Calculated properties

## amorphous SnO2, reaction Sn-O + NH3 → Sn-NH2 + H-O of one molecule with one Sn-O bond, at one 2.01 Å bond picked for a low transition state, with the attacked Sn bonded to 6 O, and the leaving O to 3 Sn at angles of 132° and 138° to the bond, before the molecule comes
r2SCAN+rVV10 results
remark: a learned potential made the glass
Bader charge of the attacked Sn: 2.56 e
Bader charge of the leaving O: -1.26 e

## amorphous ZnSnO3, reaction Sn-O + HF → Sn-F + H-O of one molecule with one Sn-O bond, at one 2.08 Å bond picked as typical, with the attacked Sn bonded to 6 O, and the leaving O to 2 Zn and 2 Sn at angles of 100°, 102° and 129° to the bond, in the product
r2SCAN+rVV10 results
remark: a learned potential made the glass; other bonds change too; the molecule falls apart with no barrier; the attacked bond doesn't fully break
Bader charge of the attacked Sn: 2.55 e
Bader charge of the leaving O: -1.26 e
Bader charge of the molecule's F: -0.80 e
Bader charge of the transferred H: 0.62 e